Fe2Co3Cu3 [P-4m2, tetragonal], ε_[110] = -2%, uniaxial | DFT (PBEsol) | mean transverse strain 0.593 %
NiTi [P-3, trigonal], ε_[0001] = -0.5%, uniaxial | r2SCAN meta-GGA | mean transverse strain 0.202 %
D019 Ti3In [P6_3/mmc, hexagonal], ε_[1-100] = -0.5%, uniaxial | r2SCAN meta-GGA | mean transverse strain 0.159 %
Hf2TaS2Se4 [P3m1], -0.8% uniaxial strain along [0001] | r²SCAN+rVV10 | mean transverse strain 0.047 %
V2CoIrSi2 [P-4m2], -2% uniaxial strain along [110] | HSE06 hybrid DFT | mean transverse strain 0.636 %
Au3Mg [I4/mmm, tetragonal], ε_[001] = +1%, uniaxial | r2SCAN meta-GGA | mean transverse strain -0.447 %
V3Se [I-42m, tetragonal], ε_[001] = +4.5%, uniaxial | r2SCAN meta-GGA | mean transverse strain -1.471 %
Nb2CrFe3 [P63/mmc], +1.2% uniaxial strain along [0001] | DFT (PBEsol) | mean transverse strain -0.330 %
trirutile CuTa2O6, ε_[110] = -1.5%, uniaxial | r2SCAN meta-GGA | mean transverse strain 0.774 %
1T-SiTe2, ε_[1-100] = -1.2%, uniaxial | r²SCAN+D3(BJ) | mean transverse strain 0.469 %
NbS2 [P6_3/mmc, hexagonal], ε_[11-20] = -2%, uniaxial | r²SCAN+D3(BJ) | mean transverse strain 0.414 %
LaPdAuSn2 [P4/nmm, tetragonal], ε_[110] = +0.75%, uniaxial | r2SCAN meta-GGA | mean transverse strain -0.258 %